Computed values

Q: What does rev-vdW-DF2//r2SCAN+rVV10 give for tricarbonyl(trimethylenemethane)ruthenium adsorbed on a full inhibitor layer of (dimethylamino)trimethylsilane (bound by SiMe3(NMe2) → SiC5H14N* + ½ H2; 2.0 per nm²) on pristine W(110) (1.48 nm² supercell) (remark: not checked against measurements; it binds more strongly between the inhibitors)?
A: The molecular E_ads, negative for exothermic adsorption is -0.29 eV.

Q: What does r2SCAN+rVV10 give for Pt(MeCp)Me3 adsorbed on Si(100)-(2×1), with one OH and one H on each dimer, and every OH on the same side of the row (coverage 0.85 per nm², intact)?
A: The minimum non-bonding separation of adsorbate C from surface H is 2.31 Å and the largest Δd(Pt-C) on adsorption is -0.026 Å.

Q: What does harmonic transition-state theory on optB88-vdW//rev-vdW-DF2 give for the carbon-depositing step CNH* → NH* + C* on the (111) face of rhodium (remark: the same calculation in rev-vdW-DF2 missed its lab check on barriers)?
A: The log10 k_fwd (s⁻¹) at 200 °C is -4.6, the log10 k_fwd (s⁻¹) at 300 °C is -1.8, the log10 k_fwd (s⁻¹) at 400 °C is 0.2 and the common logarithm of the rate constant of the back reaction in s⁻¹ per site, at 300 °C and unit coverages is -2.4.

Task: estimate the rev-vdW-DF2 on r2SCAN+rVV10 geometries result for one Ti atom on free-standing monolayer 1H-WS2 with O in place of one S of the upper face (remark: not checked against measurements; assumes that the spin changes freely).
Answer: penetration barrier from above, relative to the landing site 3.29 eV and Ea for penetration of the sheet from below, from the landing site 2.34 eV

Q: What does r2SCAN on r2SCAN+rVV10 geometries give for intact adsorbed HCOOH on amorphous HfO2 with 6.7 OH per nm² (coverage 0.84 per nm²) (remark: one small patch, and a learned potential made the glass; at best metastable, as a reacted form is lower)?
A: The ΔVL on adsorption with respect to the adsorbate-free substrate is -0.11 eV.

Q: What does r2SCAN+rVV10//rev-vdW-DF2 give for CH2CO* → CH2* + CO* on Ni(111) (remark: the same calculation in rev-vdW-DF2 missed its lab check)?
A: The intrinsic activation energy of the surface step, from the adsorbed reactant is 0.43 eV and the energy of the activated complex relative to the reactant in the gas phase is -1.22 eV.

Q: What does r2SCAN+rVV10 give for a C atom (bonded to H, O and 2 C; one of 2 alike) of gaseous bis(1-dimethylamino-2-propoxo)nickel (Ni(dmap)2) (molecule in vacuo)?
A: The d_C-H is 1.11 Å, the d_C-O is 1.39 Å and the C-C bond distance is 1.52 Å.

Task: estimate the LDA result for Mn at the Σ3 (112) coherent twin (symmetric tilt about [1-10]) in bcc Mo (substituted for Mo, areal solute concentration 2.74 atoms/nm²) (remark: the functionals differ on the solute's moment).
Answer: m_Mn, magnetic moment of the Mn solute 2.02 μ_B

Task: estimate the HSE06 result for tungsten at an interstitial site in Ge.
Answer: W–Ge nearest-neighbour bond length for charge +1 2.47 Å and W–Ge nearest-neighbour bond length for charge 0 2.45 Å

Q: What does r2SCAN+rVV10//rev-vdW-DF2 give for the elementary step CHCC* → CHC* + C* on the silicon-terminated (011) surface of PtSi (indexed with b < a < c) (remark: the same calculation in rev-vdW-DF2 missed its lab check; the surface itself rearranges)?
A: The intrinsic activation energy of the surface step, from the adsorbed reactant is 2.61 eV.

Q: What does harmonic transition-state theory on optB88-vdW//rev-vdW-DF2 give for scission of chemisorbed CO2 into adsorbed CO and adsorbed O on CsCl-type RuSi(110) with Ru/Si termination (remark: the same calculation in rev-vdW-DF2 missed its lab check on barriers)?
A: The log10 k_fwd (s⁻¹) at 200 °C is 7.9, the log10 k_fwd (s⁻¹) at 300 °C is 8.3, the log10 k_fwd (s⁻¹) at 400 °C is 8.6, the common logarithm of the rate constant of the back reaction in s⁻¹ per site, at 300 °C and unit coverages is 0.7 and the log10 of the reactive sticking probability at 300 °C is -3.8.

Task: estimate the scalar-relativistic PBE0 result for an isolated pair of neutral Y and Rh atoms (lowest electronic state found, spin-unrestricted) (remark: unlike r2SCAN's).
Answer: twice the total spin projection (2S_z) at 0.5 Å 0.00